Ta2Be (I4/mcm) by PBEsol + Boltzmann transport (remark: the same calculation in r2SCAN missed its lab check; the mean free path is too short for Boltzmann transport to be reliable) → phonon-limited resistivity at 673 K (along a) 97.6 μΩ cm, phonon-limited resistivity at 673 K (along c) 57.1 μΩ cm, phonon-limited resistivity at 673 K (averaged over directions) 79.0 μΩ cm
CHCHCCHO adsorbed on Ru(10-15) by optB88-vdW//rev-vdW-DF2 (remark: the same calculation in rev-vdW-DF2 missed its lab check) → formation energy (against CH4(g), H2O(g) and H2(g)) 3.20 eV
[Ga(NH2OH)(H2O)5]³⁺(aq) ⇌ [Ga(NH2OH)(OH)(H2O)4]²⁺(aq) + H⁺(aq), ligand, in any protonation state: hydroxylamine by ωB97M-V/SMD//B3LYP-D4 with no outer waters and a literature proton hydration energy (remark: this method missed its lab check; the method's mean absolute error on like measurements is 4.1 log units) → pKa at 25 °C -4.6, standard Gibbs energy of reaction at 25 °C -26.0 kJ/mol
TiN(100) (clean surface), reaction HfCl4 → HfCl3* + Cl* at a full inhibitor layer of bis(dimethylamino)dimethylsilane (bound by SiMe2(NMe2)2 → SiC4H12N* + C2H6N*; 1.1 per nm²), 1.78 nm² cell by r2SCAN+rVV10 (remark: not checked against measurements; its electronic state is in doubt) → activation barrier (from the adsorbed state) 0.66 eV
gaseous YCl2(SH)⁻, doublet, anion of: dichloro(sulfanyl)yttrium by ωB97X-D3(BJ) → Hirshfeld charge on the Y atom 0.17 e, Hirshfeld charge on each Cl atom -0.40 e, Hirshfeld charge on the sulfanyl ligand -0.38 e, Hirshfeld spin population on the Y atom 0.93, Hirshfeld spin population on each Cl atom 0.02, Hirshfeld spin population on the sulfanyl ligand 0.03
gas-phase reaction CH3CH(CH3)NH2 → CH3CHCH2 + NH3 by ωB97M(2)//PBE0-D3(BJ) (remark: the same calculation in ωB97M-V missed its lab check on main-group barriers) → activation enthalpy at 298 K (one step) 288.9 kJ/mol
gas-phase dipolar dissociation e⁻ + Fe(CO)3(NH3) → Fe(CO)2(NH3)⁻ + CO⁺ + e⁻ by B2GP-PLYP-D3(BJ)//ωB97X-D3(BJ) (remark: not checked against measurements; spin-contaminated; a ground state's spin is unsure) → thermochemical threshold energy at 0 K 15.64 eV
benzaldehyde adsorbed on amorphous HfO2 with 6.7 OH per nm², coverage 0.84 per nm², intact by r2SCAN+rVV10 (remark: one small patch, and a learned potential made the glass) → net Bader charge on the adsorbate 0.02 e, vacuum level shift on adsorption -0.47 eV
one lithium atom on an unsupported, defect-free monolayer of 1H-NbS2 by RPBE on rev-vdW-DF2 geometries (remark: not checked against measurements) → barrier to pass through the sheet from where it lands 4.26 eV
InGaZnO4 (P2/m), complex of zinc on the gallium site and zinc on the gallium site, Ga and Zn ordered in rows, charge -1, spin 1/2, about Cs symmetry, nucleus: Zn with 4 O at 1.94 to 2.00 Å, 2.46 Å from the atom with the most spin by r2SCAN on HSE06 geometries → quadrupole coupling eQVzz/h of ⁶⁷Zn 13.5 MHz, net spin on the atom (in its Voronoi cell) 0.034 electrons
Be-doped rock-salt MgO (2 Be replacing Mg in 16 formula units), one quasi-random cell, (001) film at +1% biaxial strain, space group P1, pseudocubic axes a ≤ b by r2SCAN+rVV10 (remark: not checked against measurements; includes local shifts around the defects) → mean polar displacement of Mg along a 0.029 Å, mean polar displacement of Mg along b 0.015 Å, mean polar displacement of Mg along c 0.024 Å, ionic polarization from formal charges 20.0 μC/cm²
beta-Si3N4 (P63/m), Ge on Si's site next to interstitial O, charge -1, spin 1/2, about C1 symmetry, nucleus: N with 3 Si at 1.73 to 1.75 Å, 4.88 Å from the atom with the most spin by r2SCAN on HSE06 geometries (remark: this charge is never the stable one) → quadrupole coupling eQVzz/h of ¹⁴N -2.42 MHz, net spin on the atom (in its Voronoi cell) 0.009 electrons
Mo interstitial in hydrogenated amorphous silicon (a-Si:H, 10 at.% H), charge +1, Fermi level at mid-gap, mean over cells' lowest sites by DD-PBE0 on r2SCAN geometries (remark: not checked against measurements; a learned potential made the glass; charge or spin leaves the guest in some cells; an electronic state is unsure; the glass settled further in some cells) → solution energy (against a free Mo atom) -5.34 eV
Mo (Im-3m), in tension along [100], other stresses relaxed by RPBE (remark: not checked against measurements) → engineering tensile strain at the peak stress 12.5 %
amorphous InGaZnO_x (In/Ga/Zn molar ratio 4/2/3), O atom (bonded to 2 In and 1 Zn; 3.42 Å from the defect) at interstitial H (charge -1; as H on metal; nearest metals In at 1.8 Å, In at 2.2 Å, Zn at 2.4 Å, In at 2.5 Å and In at 3.1 Å) by LAK on r2SCAN geometries (remark: such values missed their lab check; a learned potential made the glass; usually not the lowest form at this charge) → quadrupole coupling C_Q of ¹⁷O 4.48 MHz
rock salt AlN with Y on 4.17% of the cation sites, stress-free, one quasi-random Al46Y2N48 cell by HSE06 on r2SCAN+rVV10 geometries (remark: the same calculation in r2SCAN+rVV10 missed its lab check) → energy relative to the wurtzite phase 320.7 meV per formula unit
α-cristobalite SiO2(101) with 4.9 single silanols per nm², N atom (in a molecule with no bond to the surface; bonded to H and 2 C; accepting an H bond from O) of intact adsorbed HNMe2, coverage 0.61 per nm² by r2SCAN on r2SCAN+rVV10 geometries → Bader charge of N (ground state) -1.16 e, Bader charge of N (with the core hole, counting its charge) -1.17 e, adsorbate's gain of Bader electrons with the core hole (which overstates the charge transfer) 0.14
the 180° domain wall on (11-20) in wurtzite Al0.583Y0.417N, the armchair inversion boundary, one random arrangement of 240 sites by r2SCAN on r2SCAN+rVV10 geometries (remark: not checked against measurements) → wall energy 152 mJ/m², mean barrier for the wall to move one step, held flat 170 mJ/m²
aqueous-phase hydrolysis of the Si-Ge linkage by water in the SiHF2-GeH3 cluster representing SiGe, 3 further explicit waters, in pure water, associative path by ωB97M-V/SMD//B3LYP-D4 (remark: this method missed its lab check; the change with temperature is unreliable; ωB97M-V's barriers for Ge and SiGe are far above those from measured etch rates) → Gibbs energy barrier at 80 °C (largest rise from the reactants or any minimum reached first) 71.0 kJ/mol, log10 of the Eyring rate per bond in s⁻¹ (80 °C, in pure water) 2.4, Gibbs energy barrier at 160 °C (largest rise from the reactants or any minimum reached first) 82.7 kJ/mol, log10 of the Eyring rate per bond in s⁻¹ (160 °C, in pure water) 3.0
tetragonal (P42/nmc) ZrO2 with Ge on 6.25% of the cation sites, with the dopants filling adjacent cation planes in turn, normal to the polar phase's b axis, stress-free, Zr30Ge2O64 cell by PBEsol (remark: not checked against measurements) → mean optical permittivity 5.53
the aqueous equilibrium [Ce(C2H3O2)(H2O)7]²⁺ + C2H3O2⁻ ⇌ [Ce(C2H3O2)2(H2O)6]⁺ + H2O, ligand, in any protonation state: acetate by ωB97M-V/SMD//B3LYP-D4 with 12 explicit outer waters (remark: this method missed its lab check; the method's mean absolute error on like measurements is 1.8 log units) → log10 of the binding constant at 25 °C 3.2, standard Gibbs energy of reaction at 25 °C -18.4 kJ/mol
parallel-stacked bilayer BN (Ab Bc registry), at +4% biaxial strain, sites lettered from the bottom, anions in capitals by LDA (remark: not checked against measurements) → valence band maximum relative to the vacuum above -6.100 eV, conduction band minimum relative to the vacuum above -2.012 eV
dissociative electron ionisation of an isolated HfHCl molecule into HfCl⁺, atomic hydrogen and 2 outgoing electrons by r2SCAN-D4//ωB97X-D3(BJ) (remark: not checked against measurements) → thermochemical threshold energy at 0 K 9.84 eV
Fe-doped, O-deficient tetragonal Hf0.5Zr0.5O2 (P42/nmc) with Fe on 12.5% of cation sites and compensating vacancies on 3.12% of O sites, stress-free, one quasi-random Hf14Zr14Fe4O62 cell by HSE06 (remark: not checked against measurements; the tetragonal cell is distorted, and is tetragonal only on average) → shortest edge of the pseudocubic cell 5.060 Å, middle edge of the pseudocubic cell 5.083 Å, longest edge of the pseudocubic cell 5.150 Å